Compound  Symmetry  Case  Method  Remark  Result
C<sub>4</sub>H<sub>14</sub>Br<sub>4</sub>N<sub>2</sub>Pb(001) surface  P-1  terminated by a half-occupied layer of Pb over 2 Br, from the bulk band edges  HSE06 hybrid DFT  -  CBM depth below vacuum 2.35 eV
SrMg<sub>4</sub>Sn<sub>2</sub>  P4<sub>2</sub>/mnm  dilute P dopant  r2SCAN meta-GGA  it replaces Sn; with a chemical potential of -0.78 eV for the replaced atom  enthalpy of solution from the pure element -1.33 eV